crystal	space group	functional	mean atomic volume [Å³/atom]
CdPbSe$_2$	P4mm, no. 99	r2SCAN+rVV10	27.7
Ga$_2$AlP$_2$Sb	P3m1, no. 156	DFT (PBE)	23.7